Calculated properties

formula  space group  theory  result
V2MoSe6  C2/m, no. 12  r²SCAN+rVV10  electric field gradient (EFG) V_zz at vanadium nuclei -5.05 ×10²¹ V/m²; asymmetry parameter η of the V EFG tensor 0.27; absolute value of eQV_zz/h at the vanadium nucleus 6.34 MHz; highest pure quadrupole resonance frequency of vanadium 1.35 MHz; electric field gradient (EFG) V_zz at molybdenum nuclei -9.56 ×10²¹ V/m²; asymmetry parameter η of the Mo EFG tensor 0.46
SrLaTi2O6  Pc, no. 7  DFT-HSE06  maximum absolute site-projected moment within Ti spheres 0.61 μB